First-principles data

Si₂Cl₆ adsorbed on the Ni/Si-terminated (111) surface of NiSi at an acetylacetonate precoverage of 1.9 nm⁻², 1.54 nm² cell, acac: acetylacetonate by optB88-vdW//rev-vdW-DF2 (remark: the same calculation in rev-vdW-DF2 missed its lab check on clean surfaces) -> adsorption energy E_ads (negative = bound) -0.87 eV
adsorbed NH₂ on Mo(321) with preadsorbed (CH₃)₃CN at 3.0 per nm², periodic surface cell of 1.67 square nanometres by rev-vdW-DF2 (remark: the layer has a lower arrangement that the search missed; the search may have missed a lower arrangement of the layer) -> Bader net charge Q_ads -0.51 e, ΔWF on adsorption -0.12 eV, highest-frequency harmonic mode of the adsorbate 3430 1/cm
cubic strontium titanate, substitutional vanadium impurity at the Sr site by DD-RSH-CAM (remark: less sure for a partly filled d or f shell; this method missed its lab check) -> acceptor level (−/0) above E_v 3.80 eV, acceptor level (−/0) below E_c 0.46 eV
clean Re(0001), ordered monolayer of the carboxylic acid C9H18O2 (R-COOH → RCOO* + ½ H2, R = octyl), Γ = 4.36 molecules nm⁻², 2/cell by optB88-vdW on rev-vdW-DF2 geometries (remark: not checked against measurements) -> ΔE_rxn per molecule (vs uncoated surface + gas, negative if favourable) -2.40 eV
4H-SiC(0001) with each surface Si atom singly terminated by hydrogen, band of the antisymmetric Hf-N stretch of N bonded to two C and Hf (mixed with the rock of CH3 bonded to N; symmetric N-C stretch of CH3 bonded to N; 2 modes per cell) at the reacting site after the step Si-H* + Hf(NMe2)4 → Si-Hf(NMe2)3* + HNMe2, slab model with a cell area of 1.0 nm² by r²SCAN+rVV10 (remark: not checked against measurements; the product may have lower forms) -> infrared band strength per cell for out-of-plane polarisation 0.2 km/mol
the reaction RuCl2(CO)3* + B* → RuCl(CO)3* + BCl* on Ru(0001) by harmonic transition-state theory on r²SCAN+rVV10//rev-vdW-DF2 (remark: the same calculation in rev-vdW-DF2 missed its lab check on barriers; a ligand is bound by another atom than usual) -> 300 °C reverse rate constant per site at unit coverages, log10(k/s⁻¹) 2.3
alpha-cristobalite SiO₂ (101) surface, single silanol coverage 4.9 /nm², reaction O-La(C5H5)2* + O3 → O-La(C5H5)(C5H5O3)* (oxidant's insertion; following O-H* + LaCp3 → O-La(C5H5)2* + CpH; the grafted La is bonded to two O and two OH of the surface), 1.63 nm² simulation cell by r²SCAN+rVV10 (remark: its electronic state is in doubt) -> change in zero-point energy on adsorption, before reaction 0.03 eV
silicon vacancy near the interface of pseudomorphic silicon on Si₀.₇₅Ge₀.₂₅(001), Si side of interface 1, 2.0 Å in, site bound to 4 Si by HSE06 (remark: one site in one model; a nearby site is lower; a lower state of another sort isn't counted; this method missed its lab check) -> 0/-1 CTL relative to the Si₀.₇₅Ge₀.₂₅ VBM 0.51 eV, E_C − E_t (0/-1, Si₀.₇₅Ge₀.₂₅) 0.50 eV, (0/-1) charge transition level above the Si VBM 0.68 eV, energy from the 0/-1 defect level up to the conduction band minimum of silicon 0.30 eV, -1/-2 CTL relative to the Si₀.₇₅Ge₀.₂₅ VBM 0.77 eV, E_C − E_t (-1/-2, Si₀.₇₅Ge₀.₂₅) 0.24 eV
COOH adsorbate on Ir(211) predosed with 1.6 hfac per square nanometre, 1.82 nm² cell, hfac: hexafluoroacetylacetonate by optB88-vdW//rev-vdW-DF2 (remark: the same calculation in rev-vdW-DF2 missed its lab check on clean surfaces; the clean surface's cell may differ in width) -> E_ads − E_ads(clean surface), positive if weaker -0.17 eV
HfOF₂ in the amorphous phase, reaction Hf(C2H5)4* → Hf vacancy + Hf(C2H5)4(g) at a top Hf atom (originally bonded to 6 F), in-plane supercell area: 1.39 nm2 by HSE06-D3(BJ)//r²SCAN+rVV10 (remark: not checked against measurements; one site of one small amorphous model) -> desorption energy of the volatile etch product 2.21 eV
single layer Pb₂SSe of SnS type (upper: Pb and S, lower: Pb and Se), second-lowest form kept from a search in a 2×2 cell, on the polar form's lattice, space group Cmm2 by r²SCAN+rVV10 (remark: not checked against measurements; only roughly relaxed, and may have returned to the polar or another known form) -> E_tot w.r.t. the polar form 3.00 meV per 4-atom cell, magnitude of ΔV across it 0.09 V, vertical centre-to-centre distance between the highest and lowest atoms 2.84 Å
sublimation 1/2 Er2(OtBu)2(C5H5)4(s) → ErC14H19O(g), molecular solid crystallizing in P21/c, primitive cell containing 2 formula units by rev-vdW-DF2 (remark: this method missed its lab check on differences between like compounds; probably too high, as the crystal has no thermal expansion or disorder; a very soft mode may overstate the entropy and pressure) -> solid-to-vapor entropy change at 1 bar and 298 K 273 J/(mol K)
gaseous PtMe3(OH), name: hydroxotrimethylplatinum by binary-encounter-Bethe (BEB) theory on G0W0 levels//ωB97X-D3(BJ) (remark: not checked against measurements) -> peak total electron-impact ionisation cross-section 19.4 Å², peak position of the electron-impact ionization cross section 75 eV
wurtzite zinc oxide (P6₃mc, No. 186), substitutional Ag impurity at the Zn site adjacent to a substitutional F impurity at the O site, energetically preferred configuration in each charge state by r²SCAN (remark: not checked against measurements) -> lowest principal value of the force dipole tensor at defect charge q = +1, Fermi level at the top of the valence band (positive when it dilates the crystal) 7.3 eV, P_2 (principal elastic dipole components ordered P_1 ≤ P_2 ≤ P_3, positive = expansive), q = +1, E_F = E_VBM 10.7 eV, P_max(q = +1, E_F = E_VBM), largest eigenvalue of the elastic dipole tensor (positive = expansion) 13.9 eV
Mg-substituted AlAs (F-43m, 1.56% Mg occupancy on the Al site, 3.4×10²⁰ cm⁻³), periodically repeated neutral dopants, lattice constants fixed at the undoped r2SCAN values, no SOC by LAK on r²SCAN geometries (remark: not checked against measurements) -> E_VBM − E_F 0.083 eV, Fermi level position below the conduction band minimum 2.215 eV
amorphous Ga-Zn-O with Ga:Zn = 1:1, Ga atom (with a share of the trapped electrons; neighbours O at 1.87, 1.90 and 1.92 Å; nearest metal Zn at 2.32 Å; 4.51 Å from the defect) at interstitial H (charge -1; as a hydroxyl; nearest metals Zn at 2.3 Å, Zn at 2.4 Å, Ga at 2.6 Å, Zn at 2.9 Å and Ga at 2.9 Å) by LAK ΔSCF on r²SCAN geometries (remark: not checked against measurements; a learned potential made the glass; metals trap two of the electrons; includes a lasting rearrangement of the glass; without the cell's charged background, about 0.2 eV higher per unit of positive charge) -> Ga 2p BE shift vs. mean Ga BE of the defect-free film -0.48 eV
amorphous In-Zn-O with In:Zn = 2:1, O atom (neighbours Zn at 1.98 Å (which has 4 O), In at 2.15 Å (5 O), In at 2.21 Å (6 O), In at 2.22 Å (5 O)), defect-free quenched configuration #8, spectral broadening 1 eV, measured ZnO peak used as the energy calibration standard by r²SCAN with a full core hole (remark: not checked against measurements; a learned potential made the glass) -> absolute height of the 1st of 2 peaks in the oxygen K-edge absorption spectrum 1.01 Mb, O K-edge absorption cross section at the 2nd of 2 peaks 0.90 Mb
wurtzite aluminum nitride (P6₃mc, No. 186), substitutional Be impurity at the Al site adjacent to a substitutional Zn impurity at the Al site, charge -1, spin 1/2, about Cs symmetry, nucleus: N with 1 Be at 1.84 Å and 3 Al at 1.87 Å, 2.78 Å from the atom with the most spin by DD-PBE0 on HSE06 geometries -> ¹⁴N isotropic hyperfine coupling constant 10.2 MHz, axial part b of the ¹⁴N hyperfine interaction (A∥ = a_iso + 2b) 4.68 MHz, e²Qq/h (¹⁴N) 0.72 MHz, ∫(ρ↑ − ρ↓) dV over the atom's Voronoi cell 0.088 electrons
amorphous In-Ga-O with In:Ga = 2:1, In atom (neighbours O at 2.14, 2.14, 2.19, 2.20 and 2.39 Å; H at 1.78 Å; nearest metal In at 2.97 Å; 1.78 Å from the defect) at interstitial H (charge -1; as H on metal; nearest metals In at 1.8 Å, In at 1.9 Å, In at 2.9 Å, In at 3.0 Å and Ga at 3.7 Å) by LAK ΔSCF on r²SCAN geometries (remark: not checked against measurements; a learned potential made the glass; usually not the lowest form at this charge; without the cell's charged background, about 0.2 eV higher per unit of positive charge) -> In 3d BE shift vs. mean In BE of the defect-free film -0.37 eV
isolated slab with 2 metal-atom layers built from bulk P42/nmc ZrO₂ in the (001) orientation, indexed with a = 3.6 Å, b = 3.6 Å, c = 5.2 Å, coverage of 2 H₂O per 26 Å² on each surface by one-shot HSE06 on r²SCAN+rVV10 orbitals and geometries (remark: this method missed its lab check; it may have no barrier to the lower form; sensitive to the arrangement of H; only metastable; the k-mesh can miss a band edge) -> bulk-based ionization potential (IP) of the surface with higher E_vac 6.85 eV, ionization energy from the bulk VBM at the surface with the lower vacuum level 6.23 eV
the reaction Al(CH3)3* + CuCl* → Al(CH3)3Cl* + Cu* on Al/Cu-terminated η2-CuAl(001) (axes b < c < a) by harmonic transition-state theory on RPBE//rev-vdW-DF2 (remark: only an estimate, as no saddle converged; further bonds break past the saddle) -> log10 k_fwd (s⁻¹ per site, unit coverages) at 200 °C 5.1, log10 k_fwd (s⁻¹ per site, unit coverages) at 300 °C 6.5, log10 k_fwd (s⁻¹ per site, unit coverages) at 400 °C 7.5, 300 °C reverse rate constant per site at unit coverages, log10(k/s⁻¹) 8.9
bare Pd(111), ordered monolayer of the phosphonic acid C12H27O3P (R-PO(OH)2 → RPO3H* + ½ H2, R = dodecyl), 4.36 molecules per nm², 2 per cell by optB88-vdW on rev-vdW-DF2 geometries (remark: not checked against measurements; r2SCAN+rVV10's magnetism here may be an artefact; without spin, though the layer may be magnetic) -> ΔE_rxn per molecule (vs uncoated surface + gas, negative if favourable) -2.39 eV
BCl₃(ads) on clean Nb(110), molecular adsorption, coverage 0.81 nm⁻² by r²SCAN+rVV10 (remark: at best metastable, as a reacted form is lower in r2SCAN+rVV10) -> sum of the net atomic Bader charges over the adsorbate -1.15 e, adsorbate-induced work-function shift, Δφ -0.29 eV
Mo-doped MgZnO₂ (Pmc2₁), 6.25% Mo_Mg, 1.3×10²¹ cm⁻³, ordered alloy, periodic array of neutral dopants, at the undoped r2SCAN lattice, site symmetry 1, no spin-orbit coupling by r²SCAN (remark: not checked against measurements; another form is close in energy, and other methods may prefer it) -> electron–dopant coupling strength (RMS matrix element × cell volume, Δk = 0.74 Å⁻¹, 1.26 eV from the CB edge) 76 eV Å³
aluminum atom replacing sulfur in a free-standing 1T-HfS₂ monolayer by HSE06 (remark: a further charge may be stable) -> stable charge state at midgap Fermi level 2 e, highest stable charge state 2 e, most negative stable charge state 0.00 e
amorphous In-Ga-Zn oxide (In:Ga:Zn = 3:2:1), In atom (bonded to 5 O at 2.07 to 2.30 Å) (the 2nd highest in coupling of 3 such), defect-free, quenched sample 3 by r²SCAN (remark: such values missed their lab check, which had only other elements; a learned potential made the glass) -> ¹¹⁵In NQCC (C_Q) -164 MHz, asymmetry parameter η of the electric field gradient tensor 0.81
an intermediate of the gas-phase ligand exchange AlF3 + Ga(CH3)3 → Al(CH3)F2 + Ga(CH3)2F, singlet, with both the old and the new bonds by r²SCAN-D4//ωB97X-D3(BJ) (remark: not checked against measurements) -> ΔH_298 with respect to the isolated reactants -127.5 kJ/mol
gaseous MoF3(NH2), name: amidotrifluoromolybdenum by G0W0@ωB97X-D3(BJ)//ωB97X-D3(BJ) (remark: not checked against measurements) -> ionisation energy of occupied level 13, counted from the highest, degenerate levels grouped 27.2 eV, ionisation energy of occupied level 14, counted from the highest, degenerate levels grouped 35.5 eV, ionisation energy of occupied level 15, counted from the highest, degenerate levels grouped 36.0 eV
2H-WSe₂ (P63/mmc) substitutionally doped with tellurium to 6.7×10²⁰ cm⁻³ (2.08% of the selenium sites), non-SOC calculation, bulk layered phase, ordered array of charge-neutral dopants, undoped lattice constants from r2SCAN+rVV10 by r²SCAN on r²SCAN+rVV10 geometries (remark: not checked against measurements) -> energy of the conduction valley at 0.25 along K→H above the CBM, undoped host 0.255 eV, doping-induced change in the energy of the conduction valley at 0.25 of the way along K→H relative to the CBM 0.026 eV, E_VBM − E_v(K) in the undoped host 0.225 eV, variation with doping of the valence-band valley depth at K below the VB maximum -0.010 eV
bilayer of GaSe-type Ga2SSe (S-Ga-Ga-Se from the bottom) on ZrS2 in AbC CbbC stacking, bottom-up stacking notation, uppercase anions, strained into a commensurate 1×1 cell by LDA (remark: not checked against measurements) -> energy relative to AbC AccA stacking 62.10 meV per unit cell, van der Waals gap (distance between facing atomic planes) 3.487 Å, electrostatic potential difference (vacuum above minus vacuum below) 447.7 mV
ditungsten carbide (W₂C) (P-31m, No. 162), substitutional Os impurity at the W site by PBEsol on r²SCAN geometries (remark: not checked against measurements) -> Os impurity formation energy, referenced to bulk Os and bulk W 1.19 eV
amorphous In-Zn oxide (In:Zn = 5:1), H atom (neighbours In at 1.80 Å (which has 5 O), In at 2.00 Å (5 O); nearest O at 2.44 and 2.53 Å) at an O vacancy holding two H (charge 0; as two H on metals; the missing O was bonded to 3 In; nearest metals In at 2.0 Å, In at 2.3 Å, In at 2.5 Å, Zn at 2.9 Å and In at 3.4 Å) by r²SCAN (remark: such values missed their lab check, which had only other elements; a learned potential made the glass) -> C_Q (e²qQ/h) of ²H 0.071 MHz, asymmetry parameter η of the electric field gradient tensor 0.09